1. AlGa₅N₆ in P31m, No. 157, -2% [112̄0] uniaxial strain: PET-OMat-S (machine-learned potential) energy relative to the unstrained cell 4.199 meV/atom, uniaxial stress, positive in tension -5.851 GPa
2. ZrHf in P6̄m2, No. 187, +2% biaxial strain parallel to (0001): SevenNet-l3i5 (machine-learned potential) energy relative to the unstrained cell 4.607 meV/atom, mean in-plane stress, positive in tension 1.633 GPa
3. Sn₂ZnMgO₆ in R3, No. 146, +3.6% biaxial (0001) strain at constant perpendicular cell length: PBE+D3 energy relative to the unstrained cell 34.79 meV/atom, mean in-plane stress, positive in tension 12.15 GPa
4. high quartz (silicon(IV) oxide), +1.2% biaxial strain parallel to (0001): Tersoff (force field) energy relative to the unstrained cell 1.335 meV/atom, mean in-plane stress, positive in tension 1.253 GPa